α-cristobalite SiO2(101) at a hydroxyl coverage of 4.9 nm⁻² (one OH per silanol Si), reaction O-W(NtBu)2(NMe2)* + H2S → O-W(NtBu)2(SH)* + HNMe2 (co-reactant's ligand exchange; following O-H* + W(NtBu)2(NMe2)2 → O-W(NtBu)2(NMe2)* + HNMe2; the grafted W is bonded to one O of the surface), simulation box cross-sectional area: 1.63 nm2 / r2SCAN+rVV10 (remark: charges from the smooth valence density) / AIM charge of the reacting W atom in the transition structure 2.50 e / AIM charge of the reacting N atom in the transition structure -1.25 e / AIM charge of the reacting S atom in the transition structure -0.25 e / AIM charge of the reacting H atom in the transition structure 0.27 e